DFT results

## hexagonal SrNiO3 in P63/mmc
r²SCAN+U results
volume: 11.9 Å³/atom

## MnNi$_{4}$Zn$_{3}$ in R-3m, No. 166
DFT-r2SCAN results
volume: 11.8 Å³/atom

## FeVTe2 in Pmna
r²SCAN+rVV10 results
volume: 23.7 Å³/atom

## Ta$_{3}$MoS$_{8}$ in Cm, No. 8
r²SCAN+rVV10 results
volume: 19.1 Å³/atom

## Ca$_{2}$ZnAsN in P2$_{1}$/m, No. 11
DFT-r2SCAN results
volume: 19.6 Å³/atom

## Ga$_{2}$SiI$_{8}$ in C2/m, No. 12
r²SCAN+rVV10 results
volume: 40.5 Å³/atom

## ScTi$_{3}$N in Pm-3m, No. 221, non-spin-polarized
DFT-r2SCAN results
volume: 15.2 Å³/atom

## CuIn$_{2}$AsTe$_{2}$ in I-4m2, No. 119
HSE06+D3 results
volume: 28.4 Å³/atom

## CuHg$_{2}$InS$_{4}$ in Pmn2$_{1}$, No. 31
DFT-r2SCAN results
volume: 23.5 Å³/atom

## TaTe$_{3}$ in Cmcm, No. 63
r²SCAN+rVV10 results
volume: 27.0 Å³/atom

## GeSb$_{2}$Te$_{4}$ in R3m, No. 160
r²SCAN+rVV10 results
volume: 31.1 Å³/atom

## Zr$_{8}$O$_{7}$Se$_{9}$ in R3, No. 146, non-spin-polarized
r²SCANh results
volume: 17.6 Å³/atom